Computed values

Calculations on Cu2ScAlO4 [P-3m1] (on the lattice of Cu2GaAlO4) with PBEsol yield a lowest zone-centre optic mode frequency (negative when imaginary) of 44.82 1/cm and an average high-frequency dielectric constant of 6.276.
Calculations on Au3InSn4 [P-3m1] (-2.25% biaxial strain in the (11-20) plane) with PET-MAD-S 1.6 (machine-learned potential) yield a V/N of 24.1 Å³/atom.
Calculations on Al3N2P [Imm2] with LDA yield a ρ of 3.015 g/cm3, a mean NN distance of 1.963 Å, a cell length a of 3.294 Å, a b-axis lattice constant of 10.04 Å, a lattice parameter c of 4.660 Å and an average distance from the Al site to the atoms in its nearest-neighbour shell of 1.921 Å.
With PBEsol, we obtain for Ni6InAs [P4/mmm] (-1.2% biaxial strain in the (100) plane) (remark: doubtful) an electronic density of states near the Fermi level (within about 0.2 eV) of 0.582 states/eV per atom.
With MACE-MPA-0 (machine-learned potential), we obtain for yttrium scandate [R3c] a formation enthalpy of -3.67 eV atom⁻¹.
Calculations on LaYAl2O6 [R32] (-1% biaxial strain in the (0001) plane) with PBE yield a lowest zone-centre optic mode frequency (negative when imaginary) of -93.83 1/cm, an average high-frequency dielectric constant of 4.465, a n∞ (orientational average) of 2.113 and a birefringence n∥ − n⊥ relative to the optic axis of -0.032.
With rev-vdW-DF2, we obtain for CrPF [P-6m2] (on the lattice of WPF) a mean NN distance of 2.221 Å and an average distance from the Cr site to the atoms in its nearest-neighbour shell of 2.425 Å.
Calculations on W5S6Se4 [Cm] (-1.6% biaxial strain in the (001) plane) with PBE+D3(BJ) (remark: doubtful) yield a me* of 0.50 m_e.